Task: estimate the r²SCAN+rVV10 result for GaN(10-10), with one F on each top Ga and one H on each top N, after adsorbing 1.0 HF per nm² (0.99 nm² cell) (remark: from a provisional projection).
Answer: mean F-H ICOHP (added F bonded to 1 H) -9.23 eV and mean F-H bond order ICOBI (added F bonded to 1 H) 0.65